Calculations on C on O's site next to F on O's site in HfO2 [Pca21] (charge 0, spin 1/2, on the O site with 3 Hf at a mean 2.10 Å and the O site with 4 Hf at a mean 2.18 Å, about C1 symmetry, nucleus: O with 3 Hf at 2.07 to 2.12 Å, 4.27 Å from the atom with the most spin) with r2SCAN on HSE06 geometries (remark: this charge is never the stable one; the electron may be partly the host's own; in a test radical the isotropic part was over 25% off the all-electron value) yield an isotropic ¹⁷O hyperfine coupling a of -11.8 MHz and an axial ¹⁷O hyperfine coupling b (A∥ = a + 2b) of -3.45 MHz.
Calculations on the reaction O-H* + O-In(acac)2* → (O)2In(acac)* + Hacac (later ligand exchange; following O-H* + In(acac)3 → O-In(acac)2* + Hacac; the grafted In is bonded to one O and one OH of the surface) on bixbyite In2O3(111) with a bridging hydroxyl coverage of 3.4 OH/nm² (1.78 nm² cell) with r2SCAN+rVV10 yield a H-O distance at the transition state (a bond that the reaction forms) of 1.06 Å, a In-O distance at the transition state (a bond that the reaction forms) of 2.27 Å, a O-H distance at the transition state (a bond that the reaction breaks) of 1.53 Å, a In-O distance at the transition state (a bond that the reaction breaks, shorter of two) of 2.45 Å, a In-O distance at the transition state (a bond that the reaction breaks, longer of two) of 5.03 Å and a lower bound on the transition state's imaginary frequency of 363 cm-1.
With ωB97M-V//ωB97X-D3(BJ), we obtain for the gas-phase dissociative ionization e⁻ + Y(NH2)(NMe2)2 → Y(NMe2)2⁺ + NH2 + 2 e⁻ (remark: not checked against measurements) a thermochemical threshold energy at 0 K of 9.34 eV.
Calculations on the divacancy in C [Fd-3m] (net spin 0 μB at charge +2 and 1 μB at charge +1) with r2SCAN meta-GGA (remark: one charge would lose its carrier to a band; such barriers missed their lab check, and real ones can be far lower) yield a classical capture barrier from the configuration-coordinate curves (hole capture at charge +1) of 0.17 eV and a Marcus capture barrier (hole capture at charge +1) of 0.17 eV.
Calculations on a substitutional Ti impurity at the Mg site adjacent to a Mg vacancy in rock-salt MgO (charge -1, spin 1/2, about Cs symmetry, nucleus: Mg with 6 O at 2.09 to 2.12 Å, 3.04 Å from the atom with the most spin, mean of 2 alike) with DD-PBE0 on HSE06 geometries (remark: the isotropic part lacks core polarization) yield an isotropic ²⁵Mg hyperfine coupling a of -0.28 MHz and an axial ²⁵Mg hyperfine coupling b (A∥ = a + 2b) of -0.16 MHz.
With DFT (PBEsol), we obtain for Mo on Al's site at the 1/2⟨110⟩ 60° dislocation in Al [Fm-3m] (Burgers vector 1/2⟨110⟩, line along ⟨110⟩, glide plane (111), one defect per 8.5 Å of line) (remark: the same calculation in r2SCAN missed its lab check; only the best place tried, as it's hardly bound or is repelled) a binding energy to the dislocation (positive if they attract) of -0.01 eV.
Calculations on a Si dangling bond (backed by two Si and one Ge, a centre of the Pb family) near the interface of SiO2 on Si0.5Ge0.5(001) strained to Si (0.9 Å into the Si0.5Ge0.5 from interface 1, total charge 0, reaction: Si• + NH3 → Si-NH2 + H) with RPBE (remark: one path at one site in one model; the bonds that change differ from those named; the released atom ends up bonded, not free; may include a change elsewhere in the stack; not checked against measurements) yield an energy of the transition state relative to the neutral dangling bond alone and NH3 in the gas of 1.18 eV.
With ωB97M-V//ωB97X-D3(BJ), we obtain for the reactant-side complex in the gas-phase protolytic ligand exchange YCl3 + CH3CH(CH3)OH → Y(CH3CH(CH3)O)Cl2 + HCl (singlet) (remark: not checked against measurements) an enthalpy at 298 K relative to the separated reactants of -147.1 kJ/mol.
Calculations on the SrO-terminated (001) surface of tetragonal SrTiO3, bare before adsorbing 2.5 HCl per nm² (1.21 nm² cell) with r2SCAN+rVV10 yield a shift of the vacuum level from the unmodified surface (against the potential deep in the slab) of 2.85 eV.
With r2SCAN on HSE06 geometries, we obtain for a substitutional Si impurity at the Al site adjacent to a N vacancy in wurtzite AlN (charge -3, spin 1/2, about Cs symmetry, nucleus: Si with 3 Al at 2.32 to 2.35 Å and 2 N at 2.65 to 2.66 Å, part of the defect and with the most spin) a net spin on the atom (in its Voronoi cell) of 0.406 electrons.
Calculations on an N atom (in NH2; bonded to 2 H, and to Ti of the surface; accepting an H bond from O) of the adsorbed product of the step NH3 → NH2* + H* (NH3 dissociates at a bond to H) on bare (110) surface of rutile TiO2 (coverage 0.87 per nm²) with r2SCAN+rVV10 (remark: the product may have lower forms) yield a bond length N-H of 1.01 Å, a bond length N-Ti (to the surface) of 1.92 Å, a hydrogen-bond length from H to its acceptor (accepted from O) of 2.00 Å and a height above the adsorbate-free surface's top heavy atom of 0.9 Å.
Calculations on gaseous Mo(MeCp)2 (name: bis(methylcyclopentadienyl)molybdenum) with binary-encounter-Bethe (BEB) theory on G0W0 levels//ωB97X-D3(BJ) (remark: not checked against measurements) yield a total electron-impact ionization cross section at 50 eV of 37.3 Å², a total electron-impact ionization cross section at 70 eV of 38.6 Å², a total electron-impact ionization cross section at 100 eV of 36.9 Å², a total electron-impact ionization cross section at 200 eV of 28.7 Å², a total electron-impact ionization cross section at 500 eV of 16.6 Å² and a total electron-impact ionization cross section at 1000 eV of 10.0 Å².
With HSE06 on r2SCAN geometries, we obtain for a Zn atom (bonded to 5 O; 2.60 Å from the defect) at interstitial H (charge +1; as a hydroxyl; nearest metals Zn at 2.5 Å, Ga at 2.5 Å, Zn at 2.5 Å, Zn at 2.6 Å and Ga at 2.8 Å) in amorphous oxide of Ga and Zn in the atomic ratio 1:1 (remark: such values missed their lab check; a learned potential made the glass; includes a lasting rearrangement of the glass; the sign means little, as η is near 1) a quadrupole coupling C_Q of ⁶⁷Zn of 19.5 MHz.
With HSE06 ΔSCF on r2SCAN geometries, we obtain for an In atom (with a share of the trapped electrons; neighbours O at 2.16, 2.22, 2.23 and 2.34 Å; nearest metal Zn at 2.61 Å; 1.88 Å from the defect) at an O vacancy with one H 3.6 Å away (charge -1; as H on metal; the missing O was bonded to 2 In and 1 Ga; the metals nearest to the vacant site are Zn at 1.5 Å, In at 1.9 Å, Zn at 2.1 Å, Zn at 2.6 Å and Ga at 3.0 Å) in a-InGaZnO4 (cooling rate 270 K/ps) (remark: not checked against measurements; a learned potential made the glass; metals trap two of the electrons, and in HSE06 such forms are almost never as stable as charge +1; includes a lasting rearrangement of the glass; without the cell's charged background, about 0.2 eV higher per unit of positive charge) a core-level In 3d binding-energy shift (relative to its element's mean in the defect-free film) of -0.13 eV.
Calculations on the first intermediate of Al–P bond scission in AlCl2(H2O)-PH2 (AlP cluster model) by H3PO4 in water (3 further explicit waters, etchant at 1 mol/L, a path on which the metal first binds the new group; at this point: with the bond whole and no new group other than water on the metal) with ωB97M-V/SMD//B3LYP-D4 yield a Al-P Wiberg bond order (bond to the leaving group) of 0.48, an intrinsic atomic orbital charge on the central Al of 1.10 e and an intrinsic atomic orbital charge on the leaving P of 0.24 e.
With RPBE on r2SCAN+rVV10 geometries, we obtain for an IrO2(101)/PbZr0.5Ti0.5O3(001)/IrO2(101) capacitor (P4mm film, O-terminated electrodes) under short-circuit conditions (11 cation planes thick, ending in (Zr,Ti)O2, ordered alloy, rutile IrO2 strained to fit the film, abrupt single-domain model) (remark: not checked against measurements; the electrode is strained by up to 5.9%; an electrode reconstructed) an out-of-plane electric field in the film (negative if it opposes the polarization) of -5.1 MV/cm.
With r2SCAN meta-GGA, we obtain for Rh migration by the vacancy mechanism in TiTaN2 [I41/amd] (an ordered alloy, on N's site, paired with a vacancy of N) (remark: this method missed its lab check; diffusion in real samples may be far faster) an activation energy of diffusion with equilibrium vacancies (against N2) of 4.12 eV.
With r2SCAN+rVV10, we obtain for a neutral S atom on C's site in diamond(111):H (0.88 nm² cell) (remark: a carrier lies partly on the slab's underside) a mean length of the S atom's bonds to the host (in the top atomic layer) of 1.84 Å and a mean length of the S atom's bonds to the host (in the top atomic layer, without that site's H) of 1.88 Å.
Calculations on an N vacancy near the interface of HfO2 on GaN(0001) (3.5 Å into the GaN from interface 2, the N face, (000-1), of GaN against HfO2, at a site bonded to 4 Ga) with HISS (remark: one site in one model; a metastable level in HSE06; the same calculation in HSE06 missed its lab check) yield a transition level above valence band of GaN (+3/+2) of 1.28 eV, a transition level above valence band of GaN (+2/+1) of 1.17 eV, a transition level above valence band of GaN (+1/0) of 3.85 eV and a transition level above valence band of GaN (0/-1) of 3.56 eV.
Calculations on the transition state in the aqueous oxidation of the Ge-Ge bond of GeH2(GeH3)-GeH3 (a cluster model of germanium) by HO2⁻ (1 further explicit water, etchant at 1 mol/L, one-step oxidation; at this point: 2 Ge-O bonds form, Ge-Ge breaks and O-O breaks) with ωB97M-V/SMD//B3LYP-D4 yield a Ge-Ge Wiberg bond order (bond to the leaving group) of 0.70, an intrinsic atomic orbital charge on the central Ge of 0.35 e, an intrinsic atomic orbital charge on the leaving Ge of 0.32 e and a Ge-O Wiberg bond order (forming bond) of 0.38.
Calculations on an O atom (bonded to 2 Ge at 1.72 to 1.79 Å with an angle of 136°; 4.2 Å from the defect's centre; 1.5 Å into the amorphous GeO2 from the interface) at interstitial H (charge -1; 3.9 Å into the amorphous GeO2 from the interface) in a stack of GeO2 layer on the (001) surface of germanium with HSE06 hybrid DFT (remark: one small model of the interface; a bond of the stack has broken) yield an intrinsic-atomic-orbital (IAO) charge of O (ground state) of -0.84 e.
Calculations on a regular O atom (as a self-trapping site) near the interface of amorphous HfO2 on amorphous InGaZn4O7 (3.6 Å into the amorphous HfO2 from interface 2, at a site bonded to 3 Hf, Fermi level at the VBM of amorphous InGaZn4O7) with HSE06 hybrid DFT (remark: one site in one model; not converged with the cell's size; not checked against measurements) yield a formation energy from the neutral site as built (charge +2) of -1.96 eV.
Calculations on wurtzite-structure GaN containing 4.17 at.% strontium and 4.17 at.% germanium relative to total cations (stress-free, one quasi-random Ga44Sr2Ge2N48 cell, lowest unconstrained path found for polarization reversal in 48 formula units) with HSE06 on r2SCAN+rVV10 geometries (remark: not checked against measurements) yield a switching barrier of 99.9 meV per formula unit.
With r2SCAN meta-GGA, we obtain for a substitutional Hf impurity at the Si site adjacent to O at an interstitial site in beta-Si3N4 (charge 0) (remark: such values missed their lab check) an initial-state N 1s binding-energy shift from the perfect crystal (one atom 1.5 Å from the defect's centre) of 2.07 eV, an initial-state N 1s binding-energy shift from the perfect crystal (mean over 2 atoms 2.2 Å from the defect's centre) of -0.91 eV, an initial-state Si 2p binding-energy shift from the perfect crystal (mean over 2 atoms 2.8 Å from the defect's centre) of 0.19 eV, an initial-state N 1s binding-energy shift from the perfect crystal (one atom 2.8 Å from the defect's centre) of 0.34 eV, an initial-state N 1s binding-energy shift from the perfect crystal (one atom 2.9 Å from the defect's centre) of -0.64 eV and an initial-state Si 2p binding-energy shift from the perfect crystal (mean over 2 atoms 3.0 Å from the defect's centre) of -0.15 eV.